Calculated properties

Task: estimate the HSE06 with spin-orbit coupling where it matters, at 300 K result for PtGeS in No. 29.
Answer: hole density-of-states effective mass (HSE06) 0.95 mₑ

Task: estimate the HSE06 with spin-orbit coupling where it matters, at 300 K result for Cu$_2$GaBSe$_4$ in No. 82.
Answer: hole density-of-states effective mass (HSE06) 0.75 mₑ

Q: What does HSE06 with spin-orbit coupling where it matters, at 300 K give for ordered Mg$_{0.25}$Hg$_{0.25}$Cd$_{0.5}$Se in No. 121?
A: The hole density-of-states effective mass (HSE06) is 1.11 mₑ.

Q: What does HSE06 with spin-orbit coupling where it matters, at 300 K give for PtSnS in No. 198?
A: The hole density-of-states effective mass (HSE06) is 1.22 mₑ.

Q: What does HSE06 with spin-orbit coupling where it matters, at 300 K give for ThB$_4$O$_8$ in No. 15?
A: The hole density-of-states effective mass (HSE06) is 5.38 mₑ.

Task: estimate the HSE06 with spin-orbit coupling where it matters, at 300 K result for Cu$_2$ZnSnSe$_2$S$_2$ in No. 42.
Answer: hole density-of-states effective mass (HSE06) 0.72 mₑ

Task: estimate the HSE06 with spin-orbit coupling where it matters, at 300 K result for Ag$_2$GeTe$_2$Se in No. 36.
Answer: hole density-of-states effective mass (HSE06) 2.14 mₑ

Task: estimate the HSE06 with spin-orbit coupling where it matters, at 300 K result for Ca$_2$PI in No. 166.
Answer: hole density-of-states effective mass (HSE06) 1.38 mₑ

Task: estimate the HSE06 with spin-orbit coupling where it matters, at 300 K result for AgCdInS$_3$ in No. 9 (carriers: holes).
Answer: hole density-of-states effective mass (HSE06) 1.53 mₑ

Task: estimate the HSE06 with spin-orbit coupling where it matters, at 300 K result for AgZn$_2$GaSe$_4$ in No. 121.
Answer: hole density-of-states effective mass (HSE06) 0.79 mₑ

Q: What does HSE06 with spin-orbit coupling where it matters, at 300 K give for BeSnP$_2$ in No. 122?
A: The hole density-of-states effective mass (HSE06) is 0.45 mₑ.

Task: estimate the HSE06 with spin-orbit coupling where it matters, at 300 K result for Dy2S3 in Pnma (remark: without spin-orbit coupling).
Answer: hole density-of-states effective mass (HSE06) 0.76 mₑ

Task: estimate the HSE06 with spin-orbit coupling where it matters, at 300 K result for CuZn$_2$GaTe$_4$ in No. 121.
Answer: hole density-of-states effective mass (HSE06) 0.55 mₑ

Task: estimate the HSE06 with spin-orbit coupling where it matters, at 300 K result for ZnBeS$_2$ in No. 160 (carriers: holes).
Answer: hole density-of-states effective mass (HSE06) 0.97 mₑ

Q: What does HSE06 with spin-orbit coupling where it matters, at 300 K give for ordered ZnSn$_{0.5}$Si$_{0.5}$P$_2$ in No. 82?
A: The hole density-of-states effective mass (HSE06) is 0.78 mₑ.

Q: What does HSE06 with spin-orbit coupling where it matters, at 300 K give for Ag2CdGeTe3Se in Cm?
A: The hole density-of-states effective mass (HSE06) is 0.35 mₑ.

Task: estimate the HSE06 with spin-orbit coupling where it matters, at 300 K result for Be2GeSiP4 in I-4.
Answer: hole density-of-states effective mass (HSE06) 0.68 mₑ

Task: estimate the HSE06 with spin-orbit coupling where it matters, at 300 K result for BiCuOSe (bismuth copper oxyselenide) in No. 129.
Answer: hole density-of-states effective mass (HSE06) 2.58 mₑ

Task: estimate the HSE06 with spin-orbit coupling where it matters, at 300 K result for MgSn$_2$O$_5$ in No. 63 (carriers: holes).
Answer: hole density-of-states effective mass (HSE06) 4.36 mₑ

Task: estimate the HSE06 with spin-orbit coupling where it matters, at 300 K result for HgCd3Te4 in P-43m.
Answer: hole density-of-states effective mass (HSE06) 0.74 mₑ

Task: estimate the HSE06 with spin-orbit coupling where it matters, at 300 K result for Cu$_2$CdGeTe$_3$Se in No. 8.
Answer: hole density-of-states effective mass (HSE06) 0.42 mₑ

Task: estimate the HSE06 with spin-orbit coupling where it matters, at 300 K result for Ca$_2$CdP$_2$ in No. 36.
Answer: hole density-of-states effective mass (HSE06) 0.62 mₑ

Task: estimate the HSE06 with spin-orbit coupling where it matters, at 300 K result for BaIn$_2$P$_2$ in No. 11.
Answer: hole density-of-states effective mass (HSE06) 0.93 mₑ

Task: estimate the HSE06 with spin-orbit coupling where it matters, at 300 K result for CuPtSbS$_3$ in No. 19.
Answer: hole density-of-states effective mass (HSE06) 1.47 mₑ

Q: What does HSE06 with spin-orbit coupling where it matters, at 300 K give for sulvanite copper niobium sulfide?
A: The hole density-of-states effective mass (HSE06) is 1.25 mₑ.

Q: What does HSE06 with spin-orbit coupling where it matters, at 300 K give for Cu$_2$CdSiS$_4$ in No. 31?
A: The hole density-of-states effective mass (HSE06) is 1.20 mₑ.

Task: estimate the HSE06 with spin-orbit coupling where it matters, at 300 K result for AgGaTeSe in I212121.
Answer: hole density-of-states effective mass (HSE06) 0.44 mₑ

Q: What does HSE06 with spin-orbit coupling where it matters, at 300 K give for BiInTe in No. 62?
A: The hole density-of-states effective mass (HSE06) is 0.84 mₑ.

Q: What does HSE06 with spin-orbit coupling where it matters, at 300 K give for ordered CuGaTe$_{1.5}$Se$_{0.5}$ in No. 5?
A: The hole density-of-states effective mass (HSE06) is 0.53 mₑ.

Q: What does HSE06 with spin-orbit coupling where it matters, at 300 K give for chalcopyrite silver gallium selenide?
A: The hole density-of-states effective mass (HSE06) is 0.62 mₑ.

Q: What does HSE06 with spin-orbit coupling where it matters, at 300 K give for Zn3TeS2 in Cc?
A: The hole density-of-states effective mass (HSE06) is 0.73 mₑ.

Q: What does HSE06 with spin-orbit coupling where it matters, at 300 K give for AgMg$_2$InS$_4$ in No. 31 (carriers: holes)?
A: The hole density-of-states effective mass (HSE06) is 2.16 mₑ.